- FeCo10Ni (Pmm2), at 20 GPa: PBEsol+DMFT maximum dynamically screened moment of a d shell in the paramagnetic state 0.972 μ_B, max. instantaneous d moment 2.039 μ_B, quasiparticle mass enhancement 1/Z 1.849
- BrIN2Ti2 (Pmm2), constrained to the Hf2N2BrI lattice: B1WC calculated electronic band gap 0.81 eV
- Ge2SrTe3 (P-3m1): PET-OMat-S (machine-learned potential) formation energy from the elements -0.57 eV/atom
- BeMg3SeTe3 (Amm2): r²SCAN average volume per atom 28.9 Å³ per atom
- TaTiCo6 (I4mm): GGA-PBEsol (remark: doubtful) power reflection coefficient at 589 nm 62.48 %, n(589 nm) 4.670, absorption index k at 589 nm 4.201, n(193 nm) 0.982, absorption index k at 193 nm 2.409
- GeMn2Se4 (I-42m): HSE calculated minimum vertical band gap 2.362 eV, maximum local spin moment 4.337 μ_B
- LiNbO3 (R-3c), constrained to the LiUO3 lattice: GGA-PBEsol modulus of rigidity (Hill average) 72.95 GPa, Young's modulus (Voigt–Reuss–Hill average) 151.1 GPa, elastic stiffness constant C11 117.1 GPa, elastic stiffness constant C12 -7.67 GPa, elastic stiffness constant C13 26.14 GPa; vs measured: unstrained LiNbO3 (R3c): shear modulus 68 GPa, Young's modulus 170 GPa
- Al2PSb (P1): HSE total energy with respect to the I-42d-ordered phase 26.77 meV per atom